Simulation summary

wurtzite GaN (P6$_{3}$mc), Sc at the Ga position paired with Mn at the Ga position, charge +2, spin 1, about Cs symmetry, nucleus: Ga with 4 N at 1.92 to 2.08 Å, 3.19 Å from the atom with the most spin | DD-PBE0 on HSE06 geometries | C$_{Q}$(⁶⁹Ga): 35.6 MHz | net spin within the atom's Voronoi cell: 0.008 electrons